crystal & case & theory & remark & result \\
\hline
amorphous SiO$_2$ surface bearing 4.1 OH groups per nm² & reaction C6H12BO3* + H* → C6H13BO3 at a full inhibitor layer of pinacolborane (bound by HBpin + H* → BC6H12O2* + H2; 2.8 per nm²), 1.45 nm² cell & transition-state theory on r2SCAN+rVV10 & this method missed its lab check on layers' densities and losses; one patch of a glass that a learned potential made; the reference surface relaxed to a lower form; the slab has a lower form & Arrhenius activation energy of the forward reaction (250 °C) 1.74 eV; log10 of the prefactor of the forward reaction in s⁻¹ (250 °C) 12.4; log10 of the rate constant of the forward reaction in s⁻¹ (250 °C) -4.3; log10 of the reverse rate constant in s⁻¹ (250 °C) 9.3; Arrhenius activation energy of desorption of the gaseous product (250 °C) 0.60 eV; log10 of the prefactor of desorption of the gaseous product in s⁻¹ (250 °C) 17.1 \\
a free-standing (011) film of 8 cation layers cut from polar orthorhombic (Pca21) HfO2 & polar axis c, with 3 NH3 taken up on each face per 37 Å² cell & one-shot HSE06 on r2SCAN+rVV10 orbitals and geometries & this method missed its lab check; some molecules are loosely bound and turn easily; sensitive to the arrangement of H; the k-mesh can miss a band edge & ionisation energy (from the bulk band edge, polarization's positive face) 5.45 eV; ionisation energy (from the bulk band edge, polarization's negative face) 6.62 eV \\
InGaZnO$_4$ in the amorphous phase & In atom (bonded to 5 O; 2.78 Å from the defect) at interstitial H (charge -1; as a hydroxyl; nearest metals Ga at 2.3 Å, In at 2.8 Å, In at 2.9 Å, In at 3.2 Å and In at 3.3 Å) & LAK on r2SCAN geometries & such values missed their lab check, which had only other elements; a learned potential made the glass; it may ionize in a larger cell; metals trap two of the electrons, and in HSE06 such forms are almost never as stable as charge +1; the sign means little, as η is near 1 & quadrupole coupling C_Q of ¹¹⁵In 278 MHz \\
one adsorbed Al atom at an A-type step (square microfacet) of Al(111) with an alternating Al–Ge step edge & - & r2SCAN+rVV10 & this method missed its lab check on metal adatoms; the adatom is metastable, as it's lower once it enters or rearranges the surface; the added element's arrangement is assumed & adsorption energy at the step's foot, from the free atom (negative if bound) -3.438 eV \\